First-principles data

amorphous phase of InGaZnO₄ (3 K/ps quench), In atom (bonded to 6 O; 3.43 Å from the defect) at an O vacancy (charge +2; the missing O was bonded to 1 In, 1 Ga and 2 Zn; nearest metals Zn at 2.1 Å, Zn at 2.2 Å, Ga at 2.2 Å, In at 2.3 Å and Ga at 2.9 Å)
functional: LAK on r2SCAN geometries
remark: such values missed their lab check, which had only other elements; a learned potential made the glass
quadrupole coupling constant C_Q of ¹¹⁵In: -149 MHz

Pca2_1 HfO₂ (011) slab in vacuum (8 cation layers), polar axis c, with 1 NH3 taken up on each face per 37 Å² cell
functional: r2SCAN+rVV10
remark: not checked against measurements; it may have no barrier to the lower form; only metastable
average nearest-neighbour bond length in cation plane 7 starting from the polarisation's positive face: 2.122 angstrom
average nearest-neighbour bond length in cation plane 8 starting from the polarisation's positive face: 2.099 angstrom

adsorbate-free Mo(110), O atom (bonded to C; one of 3 alike) of intact adsorbed Mo(CO)6, coverage 0.89 per nm²
functional: r2SCAN+rVV10
remark: partly dissociated, with a bond stretched by over 18%
r(O-C): 1.14 angstrom
height z (z = 0 at the top heavy atom of the adsorbate-free surface): 4.3 angstrom

monoclinic ZrO₂(1̄11), hydroxylated (4.5 bridging OH per nm²), HfCl4 adsorbed on a full inhibitor layer of aniline (bound by aniline + OH* → C6H6N* + H2O; 2.3 per nm²), 1.33 nm² cell, gas at 10 Pa
functional: transition-state theory on ωB97M-V//r2SCAN+rVV10
remark: not checked against measurements; with estimated vibrations
log10 of the equilibrium fractional coverage by the intact molecule at 250 °C, ignoring reactions: 0.0

AlMe2Cl adsorbed on amorphous SiO2 with 4.1 Si-CH3 per nm², coverage 0.69 per nm², intact
functional: rev-vdW-DF2//r2SCAN+rVV10
remark: not checked against measurements; one small patch, and a learned potential made the glass
adsorption energy with respect to 1/2 (AlMe2Cl)2(g): -0.23 eV

aqueous half-reaction [MoOF4(HF)] + H⁺ + e⁻ ⇌ [MoF5(H2O)]
functional: LC-ωPBE-D3(BJ)/SMD//B3LYP-D4 with no outer waters
remark: the same calculation in ωB97M-V/SMD missed its lab check; the method's mean absolute error on like measurements is 0.44 V
standard reduction potential E° versus the standard hydrogen electrode: 0.61 V

Si(111), with one H on each top Si atom, recoil ejection of Si from the surface, kick along the outward normal to the Si atom, which has 4 Si-Si bonds to the surface and lies 2.26 Å below the highest atom, 1.15 nm² cell at 0 K
functional: HSE06 on r2SCAN geometries
remark: the same calculation in r2SCAN missed its lab check on differences between elements' cohesive energies
neutral Si removal energy at frozen geometry: 9.51 eV

surface-bound OH on silicon-terminated Mo₅Si₃(110)
functional: optB88-vdW//rev-vdW-DF2
remark: the same calculation in rev-vdW-DF2 missed its lab check
E_f (vs. H₂O(g), H₂(g)): -1.07 eV

threefold-coordinated Ga atom with one dangling bond and three N neighbours, near the interface between SiO₂ and the polar faces of GaN, 0.7 Å into the GaN from interface 1, the Ga face, (0001), of GaN against SiO2, total charge 0, reaction: Ga-H + H2O → Ga-OH + H2
functional: r2SCAN+rVV10
remark: one path at one site in one model; an end point may not be fully relaxed; more than one step, with one saddle converged; the path dips below its end; not checked against measurements
E_a,rev: 0.46 eV

the gas-phase dissociative ionization e⁻ + GaCl(NMe2) → GaCl + NMe2⁺ + 2 e⁻
functional: CCSD(T)//ωB97X-D3(BJ)
remark: not checked against measurements; a ground state's spin is unsure; the ion is taken intact, though it has a lower isomer
0 K thermochemical limit for the reaction: 9.84 eV

reaction in which HO₂⁻ in water oxidizes the silicon–silicon bond of the Si model cluster Si(SiH₃)₂(OH)-SiH₃, 2 further explicit waters, etchant at 1 mol/L, multistep oxidation
functional: ωB97M-V/SMD//B3LYP-D4
remark: this method missed its lab check
Gibbs free energy barrier at 25 °C (largest rise from the reactants or any preceding minimum): 21.9 kJ/mol
decadic logarithm of the Eyring–Polanyi rate per bond in s⁻¹ at 25 °C with etchant at 1 mol dm⁻³: 8.9
log_10 of the per-bond second-order Eyring rate constant (M⁻¹ s⁻¹) at 25 °C in the dilute limit: 9.7

4H-silicon carbide (P6₃mc), As(Si) defect, 4H polytype, quasi-cubic (k) Si site, charge +1, no free-carrier scattering, 1e20 defects/cm³, averaged over directions
functional: PBEsol (partly with r2SCAN force constants) + T-matrix and Boltzmann transport
remark: the same calculation in r2SCAN missed its lab check on dopants that give free carriers; the defect's scattering is probably a little low
lattice thermal conductivity at 300 K with defect scattering from force-constant changes only: 413 W/(m K)